DFT results

- sapphire (aluminium oxide), Ge-H pair (Ge_Al–Hᵢ), charge -1, spin 1/2, about C3 symmetry, nucleus: Al with 6 O at 1.80 to 1.99 Å, 3.83 Å from the atom with the most spin, mean of 3 alike: r2SCAN on HSE06 geometries e²qQ/h of ²⁷Al -4.53 MHz, Voronoi spin population of the atom 0.002 electrons